Calculated properties

| Crystal | Space group | Theory | E_form [eV/atom] |
|---|---|---|---|
| Au2 Ba1 Ga1 Ge1 | I-4m2 | PET-MAD-S 1.6 (machine-learned potential) | -0.58 |